First-principles data

Q: What does PBE0-D3(BJ) give for the gas-phase reaction TaCl(NMe2)4 → TaCl(NMe2)3 + NMe2?
A: The R(Ta-N_LG) in the reactant, LG = leaving group is 2.019 angstrom, the total Wiberg-Mayer bond order to the leaving ligand is 0.92, the relaxed bond stiffness (inverse compliance) of the bond being cleaved is 293 N/m, the Σq_Bader over the atoms of the leaving ligand, reactant state is -0.51 e and the non-ZPE-corrected dissociation energy to fragments in their unrelaxed geometries is 417 kJ/mol.

Task: estimate the PBE0-D3(BJ) result for the gas-phase reaction TaCl4(NiPr2) → TaCl4 + NiPr2.
Answer: R(Ta-N_LG) in the reactant, LG = leaving group 1.898 angstrom, total Wiberg-Mayer bond order to the leaving ligand 1.26, relaxed bond stiffness (inverse compliance) of the bond being cleaved 452 N/m, Σq_Bader over the atoms of the leaving ligand, reactant state -0.27 e and non-ZPE-corrected dissociation energy to fragments in their unrelaxed geometries 444 kJ/mol